Task: estimate the PET-OMat-S (machine-learned potential) result for Fe2Co3Ni3 in No. 115.
Answer: bulk modulus 176 GPa

Task: estimate the SevenNet-0 (machine-learned potential) result for Co2Pt2PdNi in No. 12.
Answer: bulk modulus 212 GPa

Task: estimate the PBEsol result for ordered Ti0.5Zr0.5C in No. 123.
Answer: bulk modulus 243 GPa

Task: estimate the PET-MAD-S 1.6 (machine-learned potential) result for ordered AlP0.5As0.5 in No. 8.
Answer: bulk modulus 73 GPa

Q: What does PET-OMat-S (machine-learned potential) give for ZrScAuGa in F-43m?
A: The bulk modulus is 100 GPa.

Task: estimate the EAM (force field) result for Mg6AuCu in P4/mmm.
Answer: bulk modulus 55 GPa

Q: What does MACE-MPA-0 (machine-learned potential) give for CdFe4P4S in No. 139?
A: The bulk modulus is 48 GPa.

Task: estimate the r2SCAN result for In2Al2As3P in Pm.
Answer: bulk modulus 69 GPa

Q: What does PET-OMat-S (machine-learned potential) give for SrTiNi2Zn in No. 38?
A: The bulk modulus is 52 GPa.

Task: estimate the PBE result for PbZrO3 in Pm-3m (on the lattice of PbTiO3).
Answer: bulk modulus 299 GPa
As measured, unstrained PbZrO3 (Pbam) has a bulk modulus of 102 GPa.

Q: What does PBEsol give for LiAgCl2 in No. 123?
A: The bulk modulus is 47 GPa.

Task: estimate the SevenNet-0 (machine-learned potential) result for PbCd2SeTe2 in No. 8 (remark: doubtful: the cell is unstable against strain in DFT).
Answer: bulk modulus 30 GPa